Task: estimate the HSE06 result for the (100) facet of sodium indium tungstate (P2/c) (outermost layer half a plane of Na, subsurface O, from the bulk band edges).
Answer: ionization energy 5.64 eV